Crystal; Space group; Functional; D(E) averaged from about 0.2 eV below to about 0.2 eV above E_F [states/eV per atom]
SnHg3Se4; I4/mmm; PBEsol; 0.273